DFT results

TASK gives the B_C–H complex near the interface between SiO₂ and the polar faces of 4H-SiC (1.3 Å into the 4H-SiC from interface 1, the Si face, (0001), of 4H-SiC against SiO2) (remark: one site in one model; shallow levels aren't counted; its depth differs with its charge) a stable charge across the gap of 4H-SiC of 0.00 e.